When As on Si's site next to Cl on C's site in 4H-SiC (space group P63mc) (4H polytype, charge 0, Cs symmetry) is calculated with RPBE at r²SCAN's lattice, the average distance between the defect Cl atom and 2 neighboring Si atoms is 2.234 Å.